Computed values

r2SCAN+rVV10 predicts that the reaction Si2H6(g) + H* → Si2H5* + H2(g) (exchange with a surface group; the molecule's Si atom gives one of its own H atoms to the leaving group, and takes the surface's) at a surface Si atom on Si(110)-H surface (1.25 nm² simulation cell) has a zero-point correction to the activation barrier (from the adsorbed state) of -0.10 eV, a zero-point correction to the transition-state energy (relative to the separated reactants) of -0.08 eV, a zero-point correction to the adsorption energy before reaction of 0.02 eV and a zero-point correction to the reaction energy (from the separated reactants to the separated products) of -0.10 eV.